Relaxed structures from a DFT study of Si on Ga's site at the Ga core of the Frank partial of vacancy type in GaAs (F-43m)

They can include metastable forms and reference structures, such as a clean host or a free molecule. Learned potentials proposed many of the starting structures, and made any amorphous part.

The defect in the dipole's cell (As308Ga307Si, charge +1), relaxed in r2SCAN:
616
Lattice="21.3215 -21.2769 -1.8854 20.0624 21.2769 1.9412 0 0 16.0337" pbc="T T T"
As 23.967 -11.877 0.05
Ga 26.284 -11.04 0.025
As 26.286 -8.584 0.028
Ga 21.689 -7.765 0.048
Ga 28.533 -7.616 0
Ga 7.862 -6.64 0.048
As 21.685 -5.323 0.044
As 28.51 -5.214 0.003
Ga 23.981 -4.546 0.023
As 7.911 -4.171 0.035
Ga 30.542 -3.852 0.043
Ga 10.274 -3.617 -0.03
Ga 3.353 -2.956 0.035
As 24.013 -2.116 -0.017
Ga 26.282 -1.285 -0.024
As 3.498 -0.471 0.047
As 19.109 -18.345 0.1
Ga 21.494 -17.581 0.099
As 21.583 -15.119 0.076
Ga 23.939 -14.339 0.061
Ga 16.939 -14.115 0.085
As 16.992 -11.648 0.075
Ga 19.34 -10.96 0.067
Ga 12.428 -10.407 0.083
As 19.366 -8.51 0.063
As 12.438 -7.951 0.093
Ga 14.809 -7.395 0.061
As 33.055 -7.423 0.058
Ga 35.273 -6.254 0.061
As 14.835 -4.962 0.061
Ga 17.182 -4.332 0.065
As 35.279 -3.733 0.068
Ga 37.639 -2.852 0.068
As 17.215 -1.912 0.084
Ga 29.461 -1.696 0.124
Ga 19.524 -1.171 0.055
Ga 12.699 -0.596 0.093
As 37.712 -0.357 0.061
Ga 14.953 2.114 0.216
As 12.598 1.736 0.869
Ga 9.471 7.573 1.79
As 27.613 -1.971 1.888
As 7.359 6.187 1.94
As 14.097 7.654 1.921
As 9.532 10.034 1.877
Ga 11.677 11.352 1.925
Ga 27.458 -14.285 2.035
As 27.473 -11.781 2.038
Ga 29.684 -10.615 2.015
As 29.763 -8.149 2.026
Ga 25.139 -7.771 2.031
As 25.127 -5.326 2.024
Ga 27.374 -4.383 1.974
As 4.504 -3.836 2.037
Ga 6.892 -3.166 2.038
As 20.65 -2.02 2.042
Ga 22.949 -1.249 2.007
As 7.172 -0.652 2.025
Ga 4.813 0.318 2.025
As 22.983 1.18 2.028
Ga 25.298 1.951 2.002
As 4.969 2.82 2.013
Ga 7.373 3.609 2.019
Ga 34.526 4.006 2.043
As 25.301 4.36 2.012
As 18.538 4.522 2.043
Ga 27.652 4.91 2.027
Ga 20.828 5.302 2.023
As 34.641 6.499 2.023
As 27.724 7.349 2.01
As 20.846 7.741 1.994
Ga 30.102 7.866 2.008
Ga 23.162 8.478 1.998
Ga 16.342 8.585 1.963
As 30.119 10.323 2.002
As 23.187 10.921 1.986
As 16.31 11.026 1.953
Ga 25.528 11.601 1.992
Ga 18.616 11.866 1.967
As 25.561 14.049 1.982
As 18.639 14.321 1.961
Ga 20.979 15.104 1.971
As 21.046 17.563 1.966
As 22.681 -18.407 2.108
Ga 17.942 -17.494 2.103
As 25.119 -15.145 2.068
As 18.064 -15.014 2.089
Ga 20.424 -14.281 2.082
As 20.476 -11.818 2.071
As 13.544 -11.335 2.077
Ga 22.811 -11.049 2.056
Ga 15.899 -10.719 2.078
As 22.832 -8.593 2.05
As 15.916 -8.268 2.077
As 8.955 -7.567 2.06
Ga 18.264 -7.627 2.068
Ga 11.306 -6.963 2.069
Ga 31.872 -6.733 2.068
As 18.281 -5.19 2.07
As 11.319 -4.479 2.072
Ga 20.596 -4.456 2.051
As 31.84 -4.195 2.092
Ga 13.729 -4.116 2.068
Ga 34.048 -2.932 2.064
As 13.698 -1.721 2.077
Ga 16.075 -1.075 2.085
As 34.076 -0.317 2.063
Ga 38.952 0.453 2.062
Ga 31.854 0.912 2.064
As 16.254 1.317 2.095
Ga 18.522 2.092 2.059
As 32.139 3.423 2.054
Ga 13.993 5.259 2.123
As 11.568 4.746 2.534
As 12.743 1.498 3.386
As 10.85 6.882 3.663
Ga 26.349 -1.231 3.887
Ga 12.899 8.273 3.901
As 12.899 10.707 3.919
As 15.151 14.251 3.949
Ga 26.279 -11.022 4.041
As 26.295 -8.557 4.04
As 12.445 -7.936 4.05
Ga 28.527 -7.536 4.012
As 33.087 -7.486 4.031
As 28.517 -5.126 3.995
Ga 24.002 -4.526 4.024
Ga 3.353 -2.96 4.033
As 24.08 -2.095 3.989
As 3.502 -0.476 4.004
Ga 1.164 0.397 4.002
As 26.394 1.148 4.013
Ga 21.867 2.013 4.041
Ga 15.037 2.115 4.029
As 8.552 2.614 4.047
As 35.624 3.043 4.048
Ga 3.749 3.653 3.999
As 21.918 4.449 4.034
Ga 31.128 4.503 4.037
Ga 24.228 5.183 4.04
Ga 17.433 5.348 4.044
As 31.207 6.954 4.019
Ga 33.578 7.481 4.026
As 24.274 7.616 4.002
As 17.44 7.78 3.988
Ga 26.615 8.27 3.992
Ga 19.737 8.587 3.999
As 26.641 10.706 3.991
As 19.749 11.034 3.979
Ga 29.015 11.25 4.006
Ga 15.136 11.775 3.955
Ga 22.076 11.796 3.987
As 22.12 14.252 3.978
Ga 24.473 14.967 3.988
Ga 17.469 15.13 3.962
As 17.505 17.598 3.958
Ga 19.873 18.399 3.964
As 19.97 20.876 3.955
As 19.111 -18.343 4.112
Ga 21.497 -17.582 4.113
As 21.585 -15.117 4.089
Ga 23.94 -14.336 4.076
Ga 16.961 -14.091 4.09
As 23.966 -11.869 4.063
As 17.008 -11.629 4.08
Ga 19.353 -10.944 4.075
Ga 12.436 -10.391 4.067
As 19.38 -8.496 4.07
Ga 21.702 -7.751 4.055
Ga 14.811 -7.37 4.088
Ga 7.855 -6.636 4.064
Ga 35.279 -6.264 4.064
As 21.705 -5.307 4.052
As 14.833 -4.933 4.096
Ga 17.186 -4.324 4.078
As 7.896 -4.164 4.067
Ga 30.55 -3.764 4.13
As 35.284 -3.737 4.058
Ga 37.64 -2.85 4.072
As 17.245 -1.905 4.069
Ga 19.564 -1.167 4.056
Ga 12.701 -0.787 4.135
As 37.713 -0.355 4.065
Ga 8.244 0.112 4.149
As 30.532 0.435 4.135
Ga 35.362 0.506 4.069
As 19.564 1.263 4.088
As 28.748 4.094 4.051
As 15.169 4.51 4.087
Ga 10.264 -3.642 4.179
Ga 11.024 3.091 4.248
As 10.347 -1.224 4.816
Ga 28.605 1.797 4.807
Si 29.887 -1.653 5.071
Ga 9.555 7.33 5.787
As 9.594 9.88 5.833
As 27.58 -1.968 5.862
As 7.346 6.15 5.901
As 13.995 7.53 5.939
Ga 11.688 11.298 5.915
Ga 27.492 -14.306 6.047
As 27.487 -11.797 6.034
Ga 29.707 -10.655 5.955
As 29.765 -8.177 6
Ga 25.141 -7.761 6.041
Ga 31.924 -6.862 6.049
As 25.128 -5.313 6.037
Ga 27.382 -4.405 5.993
As 4.467 -3.851 6.046
Ga 23.014 -1.265 6.04
Ga 4.664 0.339 6.034
As 22.953 1.163 6.042
Ga 25.238 1.893 6.025
As 4.951 2.822 6.003
As 32.194 3.524 6.035
Ga 7.373 3.602 6.019
Ga 34.569 4.061 6.046
As 25.351 4.328 6.025
Ga 27.683 5.048 6.028
Ga 20.812 5.291 6.038
As 34.669 6.54 6.036
As 27.713 7.448 6.016
As 20.858 7.733 5.999
Ga 30.108 7.885 6.025
Ga 16.252 8.52 5.982
Ga 23.172 8.477 6.004
As 30.13 10.339 6.014
As 23.189 10.919 5.993
As 16.283 10.982 5.966
Ga 25.533 11.582 6.001
Ga 18.593 11.846 5.979
As 25.56 14.036 5.995
As 18.627 14.307 5.97
Ga 20.969 15.097 5.978
As 21.043 17.559 5.969
As 22.693 -18.405 6.12
Ga 17.94 -17.488 6.112
As 25.137 -15.145 6.077
As 18.065 -15.007 6.097
Ga 20.424 -14.276 6.091
As 20.479 -11.812 6.08
As 13.539 -11.306 6.085
Ga 22.812 -11.041 6.066
Ga 15.902 -10.724 6.084
As 22.836 -8.584 6.06
As 15.924 -8.28 6.08
As 8.969 -7.573 6.067
Ga 18.27 -7.624 6.076
Ga 11.355 -7.092 6.082
As 18.291 -5.189 6.077
As 11.406 -4.664 6.086
Ga 20.607 -4.455 6.06
As 31.931 -4.396 6.075
Ga 13.741 -4.008 6.102
Ga 6.832 -3.167 6.068
Ga 34.062 -2.991 6.07
As 20.687 -2.023 6.062
As 13.852 -1.565 6.141
Ga 16.201 -1.03 6.085
As 6.921 -0.636 6.086
As 34.109 -0.33 6.067
Ga 38.965 0.452 6.069
Ga 31.984 1.04 6.062
As 16.056 1.373 6.133
Ga 18.39 2.109 6.075
As 18.509 4.535 6.068
Ga 13.894 5.079 6.073
As 12.102 3.442 6.381
As 10.377 -1.189 7.344
Ga 28.628 1.82 7.28
Ga 30.295 -1.63 7.418
As 10.703 6.866 7.843
Ga 12.827 8.202 7.937
As 12.873 10.667 7.936
Ga 26.292 -11.023 8.041
As 26.299 -8.559 8.042
Ga 28.539 -7.553 8.013
As 28.5 -5.126 8.033
Ga 10.273 -3.618 7.987
As 24.204 -2.086 8.032
Ga 26.53 -1.223 8.033
Ga 8.33 0.207 7.965
Ga 1.162 0.399 8.041
As 26.417 1.153 8.031
As 19.571 1.258 8.046
Ga 21.872 2.012 8.047
As 8.583 2.822 8.046
Ga 3.769 3.654 8.008
As 28.758 4.119 8.017
As 21.926 4.447 8.036
Ga 31.143 4.507 8.046
Ga 24.235 5.18 8.011
As 31.215 6.96 8.035
Ga 33.58 7.505 8.036
As 24.272 7.613 8.013
As 17.447 7.782 7.983
Ga 26.613 8.265 8.037
Ga 19.742 8.585 7.992
As 26.638 10.7 8.016
As 19.749 11.031 7.984
Ga 29.009 11.248 8.017
Ga 15.111 11.76 7.962
Ga 22.074 11.792 7.993
As 15.142 14.244 7.96
As 22.11 14.246 7.985
Ga 24.459 14.957 7.992
Ga 17.463 15.129 7.971
As 17.505 17.6 7.965
Ga 19.878 18.402 7.972
As 19.998 20.88 7.963
As 19.11 -18.341 8.118
Ga 21.496 -17.578 8.117
As 21.587 -15.114 8.094
Ga 23.943 -14.332 8.078
Ga 16.955 -14.095 8.101
As 23.974 -11.867 8.066
As 17.006 -11.63 8.092
Ga 19.352 -10.944 8.084
Ga 12.43 -10.402 8.102
As 19.383 -8.493 8.079
As 12.443 -7.947 8.111
Ga 21.707 -7.745 8.066
As 33.088 -7.485 8.077
Ga 14.813 -7.389 8.078
Ga 7.862 -6.641 8.065
Ga 35.28 -6.264 8.081
As 21.719 -5.298 8.063
As 14.844 -4.957 8.078
Ga 24.02 -4.515 8.05
Ga 17.191 -4.325 8.081
As 7.911 -4.171 8.052
Ga 30.605 -3.898 8.1
As 35.288 -3.736 8.085
Ga 3.352 -2.956 8.052
Ga 37.644 -2.849 8.084
As 17.247 -1.907 8.1
Ga 19.566 -1.173 8.069
Ga 12.695 -0.593 8.108
As 3.497 -0.471 8.063
As 37.716 -0.353 8.075
Ga 35.366 0.513 8.063
As 30.634 0.611 8.083
As 35.623 3.051 8.052
As 15.11 4.525 8.116
Ga 17.387 5.352 8.076
Ga 14.951 2.121 8.23
Ga 10.723 4.357 8.161
As 12.596 1.739 8.882
Ga 9.469 7.573 9.802
As 14.092 7.66 9.942
As 9.53 10.032 9.889
Ga 11.693 11.31 9.946
Ga 27.457 -14.285 10.05
Ga 29.679 -10.615 10.023
As 29.746 -8.148 10.039
Ga 23.022 -1.255 10.023
As 7.17 -0.652 10.042
Ga 4.811 0.318 10.041
As 4.968 2.82 10.03
Ga 7.373 3.609 10.035
As 25.311 4.349 10.035
Ga 27.658 4.914 10.039
Ga 20.826 5.303 10.035
As 7.359 6.188 9.955
As 34.662 6.53 10.04
As 27.728 7.352 10.026
As 20.845 7.742 10.008
Ga 30.104 7.871 10.04
Ga 23.161 8.477 10.011
Ga 16.338 8.587 9.981
As 30.122 10.327 10.026
As 23.187 10.921 10.001
As 16.307 11.027 9.971
Ga 25.527 11.6 10.009
Ga 18.613 11.868 9.984
As 25.56 14.049 9.999
As 18.637 14.323 9.978
Ga 20.977 15.105 9.987
As 21.044 17.564 9.982
As 22.681 -18.407 10.125
Ga 17.942 -17.493 10.122
As 25.118 -15.145 10.085
As 18.064 -15.013 10.105
Ga 20.424 -14.28 10.099
As 20.478 -11.817 10.087
As 27.471 -11.781 10.054
As 13.544 -11.338 10.095
Ga 22.813 -11.048 10.072
Ga 15.899 -10.719 10.095
As 22.835 -8.592 10.068
As 15.919 -8.267 10.093
Ga 25.142 -7.77 10.051
As 8.955 -7.567 10.078
Ga 18.269 -7.624 10.083
Ga 11.305 -6.964 10.085
Ga 31.891 -6.814 10.075
As 25.131 -5.325 10.056
As 18.292 -5.186 10.085
As 11.319 -4.48 10.088
Ga 20.609 -4.452 10.066
Ga 27.38 -4.384 10.067
As 31.903 -4.292 10.106
Ga 13.729 -4.115 10.082
As 4.503 -3.836 10.054
Ga 6.89 -3.166 10.054
Ga 34.067 -2.937 10.085
As 20.701 -2.017 10.057
As 27.656 -1.975 10.122
As 13.698 -1.72 10.086
Ga 16.074 -1.073 10.086
As 34.091 -0.304 10.076
Ga 38.956 0.456 10.077
Ga 31.931 1.028 10.104
As 22.996 1.175 10.05
As 16.252 1.319 10.106
Ga 25.31 1.937 10.052
Ga 18.52 2.095 10.068
As 32.178 3.507 10.072
Ga 34.559 4.046 10.057
As 18.536 4.524 10.056
Ga 13.99 5.265 10.142
As 11.566 4.747 10.552
As 12.74 1.5 11.399
As 10.848 6.885 11.679
Ga 29.492 -1.7 11.915
Ga 12.9 8.27 11.931
Ga 28.509 -7.585 12.045
Ga 26.313 -1.279 12.048
Ga 19.547 -1.166 12.042
As 3.502 -0.476 12.021
Ga 1.164 0.397 12.019
Ga 21.857 2.016 12.05
Ga 15.036 2.116 12.041
Ga 3.749 3.653 12.016
As 21.915 4.451 12.044
Ga 24.225 5.187 12.049
As 31.207 6.938 12.049
Ga 33.575 7.477 12.048
As 24.272 7.619 12.016
As 17.438 7.78 12.004
Ga 26.614 8.268 12.008
Ga 19.736 8.587 12.013
As 12.9 10.702 11.957
As 26.641 10.704 12.008
As 19.748 11.035 11.995
Ga 29.015 11.249 12.026
Ga 15.136 11.773 11.976
Ga 22.075 11.797 12.002
As 15.153 14.249 11.972
As 22.118 14.253 11.994
Ga 24.472 14.967 12.004
Ga 17.471 15.131 11.982
As 17.507 17.599 11.976
Ga 19.874 18.4 11.982
As 19.972 20.877 11.972
As 19.109 -18.345 12.13
Ga 21.495 -17.585 12.131
As 21.581 -15.122 12.107
Ga 23.936 -14.343 12.094
Ga 16.941 -14.115 12.106
As 23.959 -11.879 12.08
As 16.995 -11.648 12.096
Ga 19.343 -10.958 12.091
Ga 26.271 -11.039 12.061
Ga 12.434 -10.398 12.084
As 26.276 -8.581 12.06
As 19.371 -8.508 12.087
As 12.442 -7.941 12.066
Ga 21.695 -7.764 12.074
As 33.082 -7.469 12.079
Ga 14.809 -7.375 12.102
Ga 7.854 -6.635 12.08
Ga 35.282 -6.26 12.085
As 21.694 -5.321 12.073
As 28.496 -5.192 12.057
As 14.83 -4.937 12.109
Ga 23.993 -4.547 12.061
Ga 17.183 -4.327 12.087
As 7.895 -4.162 12.083
Ga 30.555 -3.877 12.088
As 35.29 -3.735 12.085
Ga 3.353 -2.96 12.05
Ga 37.647 -2.85 12.092
As 24.042 -2.118 12.071
As 17.233 -1.908 12.069
Ga 12.7 -0.786 12.145
As 37.72 -0.355 12.083
As 30.548 0.47 12.064
Ga 35.374 0.513 12.071
As 26.39 1.115 12.065
As 19.555 1.263 12.097
As 8.552 2.615 12.063
As 35.623 3.046 12.064
As 28.738 4.09 12.064
As 15.167 4.51 12.104
Ga 31.123 4.48 12.082
Ga 17.432 5.348 12.059
Ga 10.263 -3.642 12.194
Ga 8.243 0.112 12.165
Ga 11.024 3.093 12.266
As 10.347 -1.224 12.83
Ga 28.61 1.792 12.819
Ga 9.553 7.33 13.801
As 9.593 9.881 13.845
As 7.346 6.149 13.917
Ga 29.714 -10.671 13.973
As 29.77 -8.196 14.019
As 27.731 -1.951 14.033
Ga 22.896 -1.257 14.041
Ga 25.215 1.905 14.041
As 4.951 2.822 14.019
Ga 7.372 3.601 14.035
As 25.335 4.336 14.039
Ga 27.671 5.039 14.041
As 27.711 7.443 14.033
As 13.996 7.527 13.966
As 20.857 7.734 14.013
Ga 30.107 7.873 14.048
Ga 16.253 8.517 14.001
Ga 23.17 8.48 14.017
As 30.127 10.33 14.034
As 23.188 10.921 14.008
As 16.284 10.98 13.987
Ga 11.683 11.304 13.951
Ga 25.533 11.582 14.017
Ga 18.594 11.844 13.997
As 25.56 14.036 14.011
As 18.628 14.306 13.989
Ga 20.97 15.096 13.995
As 21.043 17.558 13.987
As 22.693 -18.407 14.137
Ga 17.933 -17.495 14.13
As 25.136 -15.149 14.094
As 18.056 -15.016 14.114
Ga 20.417 -14.282 14.108
Ga 27.492 -14.31 14.065
As 20.472 -11.819 14.097
As 27.486 -11.805 14.052
As 13.528 -11.328 14.101
Ga 22.807 -11.048 14.084
Ga 15.892 -10.742 14.1
As 22.832 -8.591 14.079
As 15.912 -8.295 14.095
Ga 25.139 -7.764 14.063
As 8.967 -7.572 14.082
Ga 18.259 -7.638 14.092
Ga 11.354 -7.094 14.097
Ga 31.88 -6.785 14.067
As 25.139 -5.316 14.063
As 18.271 -5.203 14.091
As 11.404 -4.665 14.102
Ga 20.586 -4.468 14.074
Ga 27.397 -4.371 14.052
As 31.885 -4.252 14.089
Ga 13.739 -4.012 14.115
As 4.467 -3.851 14.063
Ga 6.833 -3.166 14.085
Ga 34.079 -2.945 14.087
As 20.599 -2.033 14.068
Ga 16.195 -1.033 14.092
As 6.922 -0.636 14.103
As 34.132 -0.34 14.081
Ga 4.664 0.339 14.051
Ga 38.964 0.451 14.089
Ga 31.924 0.841 14.08
As 22.928 1.169 14.054
As 16.05 1.37 14.146
Ga 18.384 2.108 14.088
As 32.149 3.391 14.065
Ga 34.521 4.009 14.066
As 18.508 4.534 14.082
Ga 13.896 5.076 14.093
Ga 20.81 5.291 14.051
As 34.645 6.5 14.053
As 13.846 -1.567 14.152
As 12.104 3.439 14.401
Ga 28.593 1.795 15.297
As 10.379 -1.188 15.36
As 10.7 6.87 15.861
Ga 8.331 0.208 15.982
As 26.371 1.113 16.024
Ga 3.769 3.652 16.025
As 28.725 4.096 16.034
Ga 24.226 5.192 16.024
As 31.204 6.913 16.049
As 24.268 7.622 16.028
As 17.451 7.777 16
Ga 12.824 8.207 15.959
Ga 19.745 8.583 16.009
As 12.87 10.675 15.967
As 26.638 10.699 16.033
As 19.751 11.029 16.001
Ga 29.008 11.249 16.031
Ga 15.112 11.761 15.98
Ga 22.075 11.791 16.01
As 15.142 14.245 15.981
As 22.111 14.245 16.002
Ga 24.459 14.957 16.009
Ga 17.465 15.128 15.989
As 17.506 17.599 15.986
Ga 19.88 18.402 15.99
As 19.998 20.879 15.981
Ga 1.162 0.397 16.059
As 30.519 0.47 16.078
Ga 35.361 0.509 16.095
As 19.558 1.259 16.063
Ga 21.858 2.018 16.061
As 8.583 2.824 16.063
As 35.614 3.037 16.072
Ga 31.117 4.441 16.059
As 15.115 4.518 16.134
As 21.92 4.452 16.052
Ga 17.391 5.347 16.094
Ga 33.565 7.478 16.051
Ga 26.612 8.262 16.053
Ga 10.723 4.361 16.176
